formula, space group, case, functional, result
rhombohedral SrLaAsSe, No. 160, "La on the Sr site, in the growth that favours it most", r2SCAN+rVV10 with HSE06 band edges, defect formation enthalpy with the Fermi energy at midgap -0.59 eV
(001) orthorhombic ScSn3 surface, No. 63, "outermost layer ScSn3, subsurface ScSn3", DFT (r2SCAN), direction-averaged surface stress (tensile positive) 1.2 N/m
BaSb2O6, P-31m, "F on O's site, in the growth that favours it most", r2SCAN with HSE06 band edges, defect formation enthalpy with the Fermi energy at midgap 0.01 eV
Cu2MgSiS4, I-42m, "(103) surface, ending in Cu over S, from the bulk band edges", DFT (r2SCAN), E_vac − E_CBM 3.2 eV